Within r2SCAN, gallium(III) sulfide (Cm, #8) is found to have a net magnetic moment μ of 0.00 μB/atom.
Within r2SCAN, the scandium boride Sc3B2 (P-6m2, #187) (remark: the magnetic order is undecided) is found to have a net magnetic moment μ of 0.22 μB/atom.
TlAs2O6 (P-31m, #162) was studied in r2SCAN, where its net magnetic moment μ equals 0.00 μB/atom.
calcium cyanamide (R-3m, #166) was studied in r2SCAN+rVV10, where its net magnetic moment μ equals 0.00 μB/atom.
the hafnium cadmium carbide Hf3CdC (Pm-3m, #221) was studied in PBE, where its net magnetic moment μ equals 0.00 μB/atom.
VK2O2F3 (Pnma, #62) was studied in r2SCAN+rVV10, where its net magnetic moment μ equals 0.00 μB/atom.
Within HSE06, alpha-triphosphorus pentanitride (C2/c, #15) is found to have a net magnetic moment μ of 0.00 μB/atom.
the Mg-Ag-Ga compound Mg2AgGa (Fm-3m, #225) was studied in r2SCAN, where its net magnetic moment μ equals 0.00 μB/atom.
TiBa2TeO6 (Fm-3m, #225) was studied in HSE06, where its net magnetic moment μ equals 0.00 μB/atom.
the barium platinum iridium nitride Ba2PtIrN2 (P4/mmm, #123) was studied in PBEsol, where its net magnetic moment μ equals 0.00 μB/atom.
Within PBE, the lithium titanium hydride LiTi2H5 (P3m1, #156) is found to have a net magnetic moment μ of 0.00 μB/atom.
Within PBE, CsAu2Bi2 (I4/mmm) is found to have a net magnetic moment μ of 0.00 μB/atom.
Within r2SCAN, BaRhH2 (P4/mmm) is found to have a net magnetic moment μ of 0.00 μB/atom.
Within HSE06, the barium yttrium copper sulfide BaYCuS3 (Cmcm, #63) is found to have a net magnetic moment μ of 0.00 μB/atom.
the strontium calcium nitride SrCaN (C2/m, #12) was studied in optB86b-vdW, where its net magnetic moment μ equals 0.00 μB/atom.
Within r2SCAN, AgCd(NO2)3 (R3) is found to have a net magnetic moment μ of 0.00 μB/atom.
Within r2SCAN, the lithium scandium chloride Li5ScCl8 (Cmmm, #65) is found to have a net magnetic moment μ of 0.00 μB/atom.
Within r2SCAN, Hf3GeO8 (P1, #1) is found to have a net magnetic moment μ of 0.00 μB/atom.
Within r2SCAN, the potassium lead sulfide K2Pb2S3 (P2/c, #13) is found to have a net magnetic moment μ of 0.00 μB/atom.
Within r2SCAN, KLi3Br4 (I-42m) is found to have a net magnetic moment μ of 0.00 μB/atom.
Within r2SCAN, perovskite potassium magnesium fluoride (Pm-3m, #221) is found to have a net magnetic moment μ of 0.00 μB/atom.
the Li-Ba-La-Pb compound LiBa2LaPb2 (P-4m2, #115) was studied in r2SCAN, where its net magnetic moment μ equals 0.00 μB/atom.
the potassium lithium hafnium telluride KLiHfTe3 (Cmcm, #63) was studied in r2SCAN, where its net magnetic moment μ equals 0.00 μB/atom.
Within r2SCAN, the radium thorium nitride RaThN2 (P63/mmc, #194) is found to have a net magnetic moment μ of 0.00 μB/atom.
Tb2AsO8P (Pc, #7) was studied in r2SCAN (remark: 4f moments left out), where its net magnetic moment μ equals 0.00 μB/atom.
CuSi2P3 (Imm2, #44) was studied in HSE06, where its net magnetic moment μ equals 0.00 μB/atom.
the magnesium aluminum germanide MgAlGe (P4/nmm, #129) was studied in r2SCAN+rVV10, where its net magnetic moment μ equals 0.00 μB/atom.
Within r2SCAN, the sodium gold telluride NaAuTe (Cmme, #67) is found to have a net magnetic moment μ of 0.00 μB/atom.
Ti5MgAs2O16 (Cmmm, #65) was studied in r2SCAN, where its net magnetic moment μ equals 0.00 μB/atom.
Within r2SCAN+rVV10, BaAg2S2 (P-3m1) is found to have a net magnetic moment μ of 0.00 μB/atom.
Zn2Ge3P4 (I41/amd, #141) was studied in r2SCAN, where its net magnetic moment μ equals 0.00 μB/atom.
the barium copper arsenide BaCu2As2 (I4/mmm, #139) was studied in LDA, where its net magnetic moment μ equals 0.00 μB/atom.